F-43m phase of SiGe with Mn-for-Si substitution at 6.25% of the Si positions (doping level 1.5×10²¹ cm⁻³), periodically doped ordered alloy, neutral impurities, r2SCAN cell parameters from before doping, excluding SOC; TASK on r²SCAN geometries (remark: not checked against measurements; its carriers are neither clearly free nor bound); position of the L conduction-band minimum relative to Ec before doping: 0.541 eV